According to HSE06 with spin–orbit coupling, CB electrons in thenardite (disodium sulfate) has a peak τ-scaled power factor σS²/τ at 300 K of 3.0 ×10¹⁰ W/(m K² s), a peak τ-scaled power factor σS²/τ at 600 K of 8.5 ×10¹⁰ W/(m K² s) and a peak τ-scaled power factor σS²/τ at 900 K of 15 ×10¹⁰ W/(m K² s).